Formula	Symmetry	System	Functional	Result
BaLa4As2Se2S	I4/mmm, no. 139	-	r2SCAN+rVV10	formation energy per atom -2.1 eV per atom
(SF6)(F2)	R-3, no. 148	(10-17) facet	r2SCAN+rVV10	IP 9.2 eV